First-principles data

Formula	Space group	Case	Functional	Result
AlB2-type HfB2	P6/mmm	-1.5% uniaxial strain along [0001]	PET-OMat-S (machine-learned potential)	lowest optical phonon frequency at Γ (imaginary shown as negative) 448.0 cm^-1
L12 VIr3	-	-	GGA-PBE	DOS within ~0.2 eV of E_F 0.577 states/eV per atom; average Fermi velocity 4.527 10⁵ m/s